Formula  Symmetry  System  Functional  Remark  Result  lab value
BaWO$_{4}$  #63  -  r2SCAN meta-GGA  -  density 7.496 g/cm³; mean distance to the nearest neighbour 2.018 Å; lattice constant a 3.965 Å; lattice constant b 14.48 Å; lattice constant c 5.943 Å; shortest distance from W to another atom 1.812 Å  BaWO4 (tetragonal, I41/a): density 6.4 g/cm³
NaBa$_{2}$Fe$_{2}$N$_{3}$  #15  -  HSE06 hybrid DFT  -  density 5.054 g/cm³; mean distance to the nearest neighbour 2.156 Å; lattice constant a 6.847 Å; lattice constant b 11.87 Å; lattice constant c 7.300 Å; mean distance from the Na site to its 2 nearest neighbours 2.402 Å  -
MgCd$_{2}$Hg$_{2}$Se$_{5}$  #12  -  r2SCAN meta-GGA  -  density 7.545 g/cm³; mean distance to the nearest neighbour 2.789 Å; lattice constant a 13.29 Å; lattice constant b 3.977 Å; lattice constant c 9.865 Å; β of the conventional cell 118.1 °  -
Zn$_{4}$AtI$_{7}$  #8  -  r2SCAN+rVV10  -  density 5.849 g/cm³; mean distance to the nearest neighbour 2.841 Å; lattice constant a 28.07 Å; lattice constant b 4.054 Å; lattice constant c 7.006 Å; β of the conventional cell 104.4 °  -
PbMgLa$_{2}$O$_{5}$  #71  -  r2SCAN meta-GGA  -  density 7.175 g/cm³; mean distance to the nearest neighbour 2.269 Å; lattice constant a 3.870 Å; lattice constant b 5.988 Å; lattice constant c 11.77 Å; mean distance from the Pb site to its 10 nearest neighbours 2.982 Å  -
Mg$_{3}$ZnSe$_{2}$Te$_{2}$  #25  -  r2SCAN meta-GGA  -  density 3.979 g/cm³; mean distance to the nearest neighbour 2.590 Å; lattice constant a 4.317 Å; lattice constant b 8.713 Å; lattice constant c 6.119 Å; mean distance from the Mg site to its 4 nearest neighbours 2.680 Å  -
Lu2AuCu  Pmc21  -  r2SCAN meta-GGA  -  density 11.96 g/cm³; mean distance to the nearest neighbour 2.819 Å; lattice constant a 4.498 Å; lattice constant b 5.387 Å; lattice constant c 6.992 Å; mean distance from the Lu site to its 7 nearest neighbours 2.937 Å  -
HgGaAlSe$_{3}$Te  #1  -  DFT (PBEsol)  -  density 5.811 g/cm³; mean distance to the nearest neighbour 2.483 Å; lattice constant a 5.805 Å; lattice constant b 5.868 Å; lattice constant c 6.825 Å; mean distance from the Hg site to its 4 nearest neighbours 2.699 Å  -
Ti3Fe2Ag  P4/mmm  -  r2SCAN meta-GGA  -  density 7.079 g/cm³; mean distance to the nearest neighbour 2.590 Å; lattice constant a 2.893 Å; lattice constant c 10.18 Å; mean distance from the Ag site to its 12 nearest neighbours 2.922 Å  -
Mg$_{3}$Cu$_{2}$Cd$_{2}$P$_{4}$  #164  -  r2SCAN meta-GGA  -  density 4.719 g/cm³; mean distance to the nearest neighbour 2.533 Å; lattice constant a 4.008 Å; lattice constant c 13.88 Å; mean distance from the Cd site to its 7 nearest neighbours 2.800 Å  -
Ag$_{2}$BeSSiTe$_{3}$  P1, No. 1  -  HSE06 hybrid DFT  -  density 5.417 g/cm³; mean distance to the nearest neighbour 2.371 Å; lattice constant a 6.035 Å; lattice constant b 6.211 Å; lattice constant c 6.870 Å; mean distance from the Si site to its 4 nearest neighbours 2.432 Å  -
NaAu$_{3}$ZrTe$_{4}$  #111  -  DFT (PBEsol)  -  density 7.559 g/cm³; mean distance to the nearest neighbour 2.769 Å  -
Mg$_{2}$Cd$_{5}$O$_{7}$  #44  -  DFT (PBEsol)  -  density 5.759 g/cm³; mean distance to the nearest neighbour 2.067 Å; lattice constant a 3.449 Å; lattice constant b 24.45 Å; lattice constant c 4.942 Å; mean distance from the Cd site to its 4 nearest neighbours 2.195 Å  -
CaScSeS  #160  -  r2SCAN meta-GGA  -  density 3.798 g/cm³; mean distance to the nearest neighbour 2.720 Å; lattice constant a 3.896 Å; lattice constant c 19.56 Å; mean distance from the Sc site to its 6 nearest neighbours 2.710 Å  -
NbNiSi$_{3}$  #65  -  r2SCAN meta-GGA  -  density 5.503 g/cm³; mean distance to the nearest neighbour 2.276 Å; lattice constant a 3.826 Å; lattice constant b 20.21 Å; lattice constant c 3.683 Å; mean distance from the Nb site to its 14 nearest neighbours 2.926 Å  -
Fe$_{3}$MnPtNi$_{7}$  #47  -  r2SCAN meta-GGA  -  density 9.832 g/cm³; mean distance to the nearest neighbour 2.477 Å; lattice constant a 3.549 Å; lattice constant b 3.625 Å; lattice constant c 10.88 Å; mean distance from the Mn site to its 12 nearest neighbours 2.637 Å  -
LaTlSeTe  P-6m2  -  HSE06 hybrid DFT  -  density 6.479 g/cm³; mean distance to the nearest neighbour 3.186 Å; lattice constant a 4.511 Å; lattice constant c 15.99 Å; mean distance from the La site to its 6 nearest neighbours 3.125 Å  -
cubic CsTaO$_{3}$  -  -  HSE06 hybrid DFT  -  density 8.732 g/cm³; mean distance to the nearest neighbour 2.219 Å; lattice constant a 4.098 Å; mean distance from the Cs site to its 12 nearest neighbours 2.898 Å  -
Co3Cd2  P4/mmm  -  r2SCAN meta-GGA  -  density 9.082 g/cm³; mean distance to the nearest neighbour 2.667 Å; lattice constant a 2.878 Å; lattice constant c 17.74 Å; mean distance from the Cd site to its 8 nearest neighbours 2.779 Å  -
YIn$_{4}$  #11  -  DFT (PBEsol)  -  density 7.524 g/cm³; mean distance to the nearest neighbour 3.169 Å; lattice constant a 4.436 Å; lattice constant b 4.531 Å; lattice constant c 12.23 Å; β of the conventional cell 100.2 °  -
Li$_{2}$CuBiS$_{4}$  #7  -  r2SCAN meta-GGA  -  density 3.953 g/cm³; mean distance to the nearest neighbour 2.345 Å; lattice constant a 6.458 Å; lattice constant b 6.799 Å; lattice constant c 10.22 Å; β of the conventional cell 129.1 °  -
Zr$_{4}$FeNiSb$_{2}$  #6  -  r2SCAN meta-GGA  -  density 7.542 g/cm³; mean distance to the nearest neighbour 2.613 Å; lattice constant a 5.659 Å; lattice constant b 3.791 Å; lattice constant c 7.814 Å; β of the conventional cell 108.3 °  -
NbWSn$_{2}$Te$_{8}$  #25  -  r2SCAN+rVV10  -  density 7.278 g/cm³; mean distance to the nearest neighbour 2.886 Å; lattice constant a 3.714 Å; lattice constant b 14.85 Å; lattice constant c 6.350 Å; mean distance from the Sn site to its 6 nearest neighbours 3.025 Å  -
TeAsBr  #156  -  HSE06+D3  -  density 5.460 g/cm³; mean distance to the nearest neighbour 2.791 Å; lattice constant a 3.923 Å; lattice constant c 6.443 Å; mean distance from the Br site to its 3 nearest neighbours 2.864 Å  -
Hg$_{4}$Ag  #87  -  r2SCAN meta-GGA  -  density 13.07 g/cm³; mean distance from the Hg site to its 12 nearest neighbours 3.209 Å  -
Mn$_{7}$Ni  #139  -  r2SCAN meta-GGA  not the ground state; doubtful  density 8.832 g/cm³; mean distance to the nearest neighbour 2.434 Å; lattice constant a 3.496 Å; lattice constant c 13.63 Å; mean distance from the Mn site to its first shell of neighbours 2.575 Å  -
TaWS$_{2}$Se$_{2}$  #160  -  rev-vdW-DF2  -  density 8.226 g/cm³; mean distance to the nearest neighbour 2.490 Å; lattice constant a 3.313 Å; lattice constant c 37.38 Å; mean distance from the W site to its 6 nearest neighbours 2.496 Å  -
Mn4Pt2Pd2CoNi3  I4mm  -  DFT (PBEsol)  -  density 11.42 g/cm³; mean distance to the nearest neighbour 2.513 Å; lattice constant a 3.922 Å; lattice constant c 20.00 Å; mean distance from the Pt site to its 13 nearest neighbours 2.758 Å  -
WHf$_{3}$S$_{4}$Se$_{4}$  #160  -  r2SCAN meta-GGA  -  density 6.984 g/cm³; mean distance to the nearest neighbour 2.523 Å; lattice constant a 7.436 Å; lattice constant c 17.33 Å; mean distance from the Hf site to its 6 nearest neighbours 2.596 Å  -
Rb$_{2}$TaSBr$_{5}$  #107  -  HSE06 hybrid DFT  -  density 4.247 g/cm³; mean distance to the nearest neighbour 2.761 Å; lattice constant a 7.460 Å; lattice constant c 11.01 Å; mean distance from the Rb site to its 12 nearest neighbours 3.789 Å  -
ZnCdSn4O6  Pm  at 5 GPa  r2SCAN meta-GGA  -  density 6.810 g/cm³; mean distance to the nearest neighbour 2.074 Å; shortest distance from Zn to its first shell of neighbours 1.945 Å; longest distance from Zn to its first shell of neighbours 2.040 Å; change in volume -15.81 %  -
Co$_{5}$Ni$_{4}$  #139  -  DFT (PBEsol)  -  density 9.423 g/cm³; mean distance to the nearest neighbour 2.430 Å; lattice constant a 7.331 Å; lattice constant c 3.472 Å; mean distance from the Co site to its 12 nearest neighbours 2.445 Å  -